Calculated properties

| Compound | Space group | Method | Remark | Heat of formation [eV atom⁻¹] |
|---|---|---|---|---|
| Sc5IrIn4 | P4/mmm | r²SCAN | - | -0.67 |
| Pt$_{5}$Se$_{9}$Te | Cm | GAM | doubtful: it includes the strain energy of another functional's geometry | -0.13 |
| Hf$_{4}$BN$_{3}$ | Pm$\bar{3}$m | SevenNet-0 (machine-learned potential) | - | -1.53 |
| CaSiSeO$_{6}$ | P312 | HSE | - | -2.02 |
| FePt$_{4}$PdP (iron platinum palladium phosphide) | P4/mmm | LDA | doubtful: it includes the strain energy of another functional's geometry | -0.31 |
| Ni-Cu-Ag-Ga compound Ni$_{6}$CuAgGa$_{4}$ | I4/mmm | r²SCAN | - | -0.21 |
| Sr$_{2}$RuZnO$_{6}$ (strontium ruthenium zinc oxide) | I4/m | HSE | - | -1.84 |
| Fe-Ir-Mn-Ga compound FeIrMnGa | F$\bar{4}$3m | SevenNet-0 (machine-learned potential) | - | -0.23 |
| Y2MnPt9 | I4/mmm | PET-OMat-S (machine-learned potential) | not the ground state | -0.74 |
| CrPt$_{6}$Sb (chromium platinum antimonide) | P4/mmm | LDA | doubtful: it includes the strain energy of another functional's geometry | -0.14 |
| TaO2 | R-3m | rVV10 | - | -2.44 |
| Ru-Pd compound RuPd$_{5}$ | C2/m | MACE-MPA-0 (machine-learned potential) | - | 0.11 |
| CaWF6 | Fm-3m | r²SCAN-L | - | -2.94 |
| Ag-Cu-Ga compound AgCu$_{2}$Ga$_{5}$ | Cm | PET-OMat-S (machine-learned potential) | - | -0.01 |
| Re2IrNi3Ga2 | P-4m2 | LDA | - | -0.01 |
| YFeGe (yttrium iron germanide) | P4/nmm | LDA | doubtful: it includes the strain energy of another functional's geometry | -0.66 |
| SnZn$_{7}$S$_{7}$Se | P3m1 | GGA-PBEsol | - | -0.70 |
| LuHfN$_{2}$ (lutetium hafnium nitride) | R$\bar{3}$m | mBEEF | - | -1.92 |
| Ta-Ir-Mn compound Ta$_{2}$Ir$_{5}$Mn | Amm2 | r²SCAN | doubtful: it includes the strain energy of another functional's geometry | -0.64 |
| La$_{4}$Ni$_{8}$AgPtSb$_{6}$ | I$\bar{4}$2m | BEEF-vdW | doubtful: it includes the strain energy of another functional's geometry | -0.64 |
| La2PdCuSb2O2 | P-4m2 | HSE | doubtful: it includes the strain energy of another functional's geometry | -1.89 |
| Ca$_{2}$Se$_{3}$ (calcium selenide) | P$\bar{1}$ | r²SCAN | - | -1.70 |
| Hf$_{2}$Ir$_{2}$Co$_{2}$GaAl | P$\bar{4}$m2 | SCAN | doubtful: it includes the strain energy of another functional's geometry | -0.93 |
| AlB$_{3}$N$_{2}$P$_{2}$ | Pmm2 | HSE | doubtful: it includes the strain energy of another functional's geometry | -0.34 |
| HfCo2P2 | I4/mmm | MACE-MPA-0 (machine-learned potential) | - | -0.85 |
| antiperovskite Sc$_{3}$TlC | - | optB88-vdW | - | -0.71 |
| LiRuS$_{3}$ (lithium ruthenium sulfide) | R$\bar{3}$ | r²SCAN | - | -0.55 |
| Nb-Ru-In compound NbRu$_{2}$In | Fm$\bar{3}$m | HSE | - | -0.52 |
| Mg2TiAu2Ga2 | R-3m | SCAN+rVV10 | - | -0.60 |
| Ca5Au4Mg | P4/mmm | MS-B86bl | doubtful: it includes the strain energy of another functional's geometry | -0.61 |
| TiTaCo2Al4 | Pmm2 | PET-OMat-S (machine-learned potential) | - | -0.32 |
| AgAuAl$_{2}$O$_{4}$ (silver gold aluminum oxide) | P$\bar{6}$m2 | LDA | - | -2.29 |